{"compound": "Ta3V2N5", "space_group": "P-6m2", "method": "PBEsol", "bulk modulus [GPa]": 353}
{"compound": "KIrSe2", "space_group": "P-3m1", "method": "SevenNet-l3i5 (machine-learned potential)", "bulk modulus [GPa]": 58}
{"compound": "Cs2CdS2", "space_group": "Ibam", "method": "PBEsol", "bulk modulus [GPa]": 22}
{"compound": "NbWSbP", "space_group": "Imm2", "method": "PBEsol", "bulk modulus [GPa]": 181}